We ran r²SCAN+rVV10 on Fe substituting for Pd (Fe$_{Pd}$) in Na$_{2}$PdH$_{4}$ (#139) (1 in 4) and found that its substitutional energy is 2.0 eV. We ran HSE06 on the (0001) facet of MgNi$_{3}$ (#194) (8.2 Å film) (remark: doubtful) and found that its work function is 4.0 eV. We ran LDA on Zr$_{8}$Ir$_{3}$Rh$_{3}$Co$_{2}$ (#8) (remark: doubtful: it includes the strain energy of another functional's geometry) and found that its energy relative to the composition-weighted average of Zr$_{4}$Rh$_{3}$Co and Zr$_{4}$Ir$_{3}$Co in their Pm forms is -8.778 meV per atom. When MoFeGa (#189) is calculated with optPBE-vdW, the electronic density of states near the Fermi level (within about 0.4 eV) is 0.572 states/eV per atom. When ordered Cu$_{2}$MgSi$_{0.5}$Ge$_{0.5}$S$_{4}$ (#38) is calculated with PBEsol, the heat of formation is -0.7 eV per atom. When infinite-layer SrCuO$_{2}$ (#123) is calculated with WC, the electronic density of states near the Fermi level (within about 0.4 eV) is 0.218 states/eV per atom. We ran PBEsol on LuMoN$_{3}$ (#161) and found that its mean atomic volume is 12 Å^3/atom. We ran rev-vdW-DF2 on ordered In$_{0.5}$Al$_{0.5}$Se$_{0.5}$S$_{0.5}$ (#62) and found that its mean atomic volume is 25 Å^3/atom.